Calculations on tetrakis(dimethylamido)hafnium adsorbed on a full inhibitor layer of ethanol (bound by EtOH + OH* → C2H5O* + H2O; 3.4 per nm²) on amorphous MoO₃, OH coverage 4.1 nm⁻² (native MoOx model) (1.46 nm² cell) with r²SCAN+rVV10 (remark: one patch of a glass that a learned potential made) yield a shortest distance from the molecule's Hf to the surface's O of 2.19 Å, a shortest distance from the molecule's N to the surface's Mo of 2.12 Å, a shortest distance from the molecule's Hf to an inhibitor's O of 2.14 Å, a height of the precursor's Hf above the undisturbed layer's top heavy atom of -0.7 Å and a net Bader charge of the adsorbed molecule of 1.15 e. Calculations on trichloro(cyclopentadienyl)hafnium adsorbed on β-phase Si₃N₄(0001) covered by 6.0 OH and 6.0 NH per nm² (1.50 nm² cell) with r²SCAN+rVV10 (remark: includes a surface proton's move; the slab has a lower form) yield a shortest distance from the molecule's Hf to the surface's O of 2.02 Å, a shortest distance from the molecule's Cl to the surface's H of 2.02 Å, an elongation of the molecule's most stretched Hf-Cl bond on adsorption of 10 % and a net Bader charge of the adsorbed molecule of -0.06 e. With r²SCAN+rVV10, we obtain for HfCl4 adsorbed on amorphous SiO₂ with 4.1 OH/nm² (1.45 nm² cell) (remark: one patch of a glass that a learned potential made; the slab has a lower form) a shortest distance from the molecule's Hf to the surface's O of 2.32 Å, a shortest distance from the molecule's Cl to the surface's H of 2.36 Å, an elongation of the molecule's most stretched Hf-Cl bond on adsorption of 6 % and a net Bader charge of the adsorbed molecule of -0.04 e. Calculations on HfCl4 adsorbed on a full inhibitor layer of bis(dimethylamino)dimethylsilane (bound by SiMe2(NMe2)2 + H* → SiC4H12N* + C2H7N; 1.4 per nm²) on native copper oxide modeled as Cu₂O(100) with 5.6 bridging OH nm⁻² (1.43 nm² cell) with r²SCAN+rVV10 yield a shortest distance from the molecule's Hf to the surface's O of 2.29 Å, a height of the precursor's Hf above the undisturbed layer's top heavy atom of -1.3 Å and a net Bader charge of the adsorbed molecule of -0.12 e. Calculations on trichloro(cyclopentadienyl)hafnium adsorbed on amorphous Al₂O₃ with 7.2 OH/nm² (1.11 nm² cell) with r²SCAN+rVV10 (remark: includes a surface proton's move; one patch of a glass that a learned potential made; the slab has a lower form) yield a shortest distance from the molecule's Hf to the surface's O of 2.18 Å, a shortest distance from the molecule's Cl to the surface's H of 2.47 Å, an elongation of the molecule's most stretched Hf-Cl bond on adsorption of 5 % and a net Bader charge of the adsorbed molecule of -0.07 e.